We ran ωB97X-D3(BJ) on the vapor-phase oxidative addition (OA) step PtCl2(CO) + CH4 → PtH(CH3)Cl2(CO) (remark: a species has a lower, rearranged form) and found that its Hirshfeld charge at the Pt center of the product is 0.46 e.